Calculated properties

bare rutile GeO2(110), ordered monolayer of C6H6O (R-OH → RO* + H*, R = phenyl, H* on a surface anion), coverage 3.74 molecules nm⁻², 2 per surface cell; r²SCAN+rVV10 on rev-vdW-DF2 geometries (remark: not checked against measurements; sensitive to the slab's thickness); reaction energy per molecule relative to the uncoated surface and gas-phase molecules (negative = favorable): -1.70 eV